| Compound | Space group | System | Method | Result |
|---|---|---|---|---|
| CoAs2O6 | P-31m | temperature: 300 K | r²SCAN+U | lattice thermal conductivity 20 W/(m K); isotopically pure lattice thermal conductivity 20 W/(m K); lattice thermal conductivity in 100 nm grains 12 W/(m K); lattice thermal diffusivity 7.0 mm²/s; isochoric heat capacity 2.85 MJ/(m³ K); heat capacity weighted anharmonic linewidth percent of frequency 0.87 |
| HgGa4As4S | R3m | temperature: 300 K | DFT (r2SCAN) | lattice thermal conductivity 6.1 W/(m K); isotopically pure lattice thermal conductivity 6.2 W/(m K); lattice thermal conductivity in 100 nm grains 4.5 W/(m K); lattice thermal diffusivity 3.7 mm²/s; isochoric heat capacity 1.66 MJ/(m³ K); heat capacity weighted anharmonic linewidth percent of frequency 1.4 |
| Sr2ZrSnO6 | P21/c | at 300 K | DFT (r2SCAN) | lattice thermal conductivity 4.4 W/(m K); isotopically pure lattice thermal conductivity 4.4 W/(m K); lattice thermal conductivity in 100 nm grains 3.1 W/(m K); lattice thermal diffusivity 1.8 mm²/s; isochoric heat capacity 2.48 MJ/(m³ K); heat capacity weighted anharmonic linewidth percent of frequency 2.5 |
| layered double perovskite La2CuSnO6 | - | temperature: 600 K | DFT (r2SCAN) | lattice thermal conductivity (a) 1.9 W/(m K); lattice thermal conductivity (b) 2.1 W/(m K); lattice thermal conductivity (c) 1.3 W/(m K) |